First-principles data

When AgZnInSe₃ (space group Cm) is calculated with derived from HSE06, and from the study of doping limits (r²SCAN+rVV10, against HSE06's band edges), the Fermi energy range ΔEF between the two doping limits is 0.83 eV.
When Ge₃Si (space group P4̄m2) is calculated with derived from HSE06, and from the study of doping limits (r²SCAN, against HSE06's band edges), the Fermi energy range ΔEF between the two doping limits is 3.07 eV.
When Zn₂Sn₂As₃P (space group C2) is calculated with derived from HSE06, and from the study of doping limits (r²SCAN+rVV10, against HSE06's band edges), the Fermi energy range ΔEF between the two doping limits is 1.23 eV.
When CdAl4Sb4S (space group R3m) is calculated with derived from HSE06, and from the study of doping limits (r²SCAN+rVV10, against HSE06's band edges), the Fermi energy range ΔEF between the two doping limits is 0.74 eV.
When Ga₄SnSb₂S (space group I4̄2m) is calculated with derived from HSE06, and from the study of doping limits (r²SCAN+rVV10, against HSE06's band edges), the Fermi energy range ΔEF between the two doping limits is 0.04 eV.
When ZnHfN₂ (space group P3m1) is calculated with derived from HSE06, and from the study of doping limits (r²SCAN, against HSE06's band edges), the Fermi energy range ΔEF between the two doping limits is 1.07 eV.
When MgHgTe₂ (space group R3m) is calculated with derived from HSE06, and from the study of doping limits (r²SCAN+rVV10, against HSE06's band edges), the Fermi energy range ΔEF between the two doping limits is 1.28 eV.
When Ba₂TiSnO₆ (space group Fm3̄m) is calculated with derived from HSE06, and from the study of doping limits (r²SCAN, against HSE06's band edges), the Fermi energy range ΔEF between the two doping limits is 2.75 eV.
When Be2GeSiP4 (space group I-4) is calculated with derived from HSE06, and from the study of doping limits (r²SCAN, against HSE06's band edges), the Fermi energy range ΔEF between the two doping limits is 2.01 eV.
When stannite-type CuZn₂GaSe₄ is calculated with derived from HSE06, and from the study of doping limits (r²SCAN+rVV10, against HSE06's band edges), the Fermi energy range ΔEF between the two doping limits is 0.99 eV.
When bixbyite In2O3 (space group Ia-3) is calculated with derived from HSE06, and from the study of doping limits (r²SCAN, against HSE06's band edges), the Fermi energy range ΔEF between the two doping limits is 3.84 eV.
When CdZn₂Se₃ (space group Cc) is calculated with derived from HSE06, and from the study of doping limits (r²SCAN, against HSE06's band edges), the Fermi energy range ΔEF between the two doping limits is 2.79 eV.
When BaSr7Ti8O24 (space group Pm-3m) is calculated with derived from HSE06, and from the study of doping limits (r²SCAN, against HSE06's band edges), the Fermi energy range ΔEF between the two doping limits is 3.42 eV.
When chalcopyrite CuGaTe₂ is calculated with derived from HSE06, and from the study of doping limits (r²SCAN, against HSE06's band edges), the Fermi energy range ΔEF between the two doping limits is 1.07 eV.
We ran derived from HSE06, and from the study of doping limits (r²SCAN, against HSE06's band edges) on In₄Sn₃O₁₂ (space group P1̄) and found that its Fermi energy range ΔEF between the two doping limits is 1.32 eV.
When zinc-blende MgSe (space group F-43m) is calculated with derived from HSE06, and from the study of doping limits (r²SCAN+rVV10, against HSE06's band edges), the Fermi energy range ΔEF between the two doping limits is 3.98 eV.